Compound  Symmetry  System  Functional  Remark  Calculated bandgap energy [eV]  experiment
costibite cobalt antimony sulfide  -  -  DFT-HSE06  -  0.60  CoSbS (Pbca): band gap = 0.69 eV (thermal gap from high-temperature resistivity, Arrhenius fit of resistivity)
Al2Be2CaN4  P4/m  -  DD-r2SCANH  -  4.86  -
Ga2S2Se  Cmc21  -  DFT-HSE06  -  2.14  -
Ba3O9Rh2  P63/mmc  -  DFT-HSE06  -  2.03  -
SbSe2  C2/m  -  G0W0 with spin-orbit coupling  -  1.37  -
AlCaO6SmTi  Pc  -  DFT-r2SCAN  4f levels left out  3.74  -
ordered Cd0.25Zn0.75Se0.25S0.75  R3m  -  HSEsol  -  2.54  -
perovskite-type RbNbO3  Amm2  -  DFT-r2SCAN  -  2.81  -
La7Ni8ScO16(O2)8  P1  -  r2SCAN+U  -  1.00  -
Zn8Al8BiAs7S8  Cm  -  r2SCANh  -  0.97  -
MnNi2Ga3  P-3m1  -  DFT-r2SCAN  -  0.00  -
AcWN3  Pca21  -  DFT-HSE06  -  1.28  -
AgAlS4Sn2  P21/c  start: r²SCAN  GW (G₀W₀@r2SCAN)  -  2.71  -
Mg5O8Ti3  P-6m2  -  DFT-HSE06  -  1.71  -
Y2Zr5O13  P1  -  DFT-HSE06  -  5.54  -
Mg3N4W  Cm  -  DFT-HSE06  -  4.26  -
VFeOsAl  F-43m  -  r2SCANh  -  0.44  -
AgLi2S6Sc3  P31m  -  DFT-HSE06  -  2.77  -
Na8HgTe4  P4/mmm  -  DFT-HSE06  -  1.71  -
GeSr5Te3  Cmcm  -  DFT-HSE06  -  0.62  -
Li31N31Zr16  P3m1  -  DFT-HSE06  -  1.53  -
barium hexafluorosilicate  R-3m  -  DFT-HSE06  -  10.30  -
Ag2CuPS4  I-42m  -  DFT-HSE06  -  1.42  -
ordered Mg0.5Zn0.5S  P3m1  -  DFT-HSE06  -  3.27  -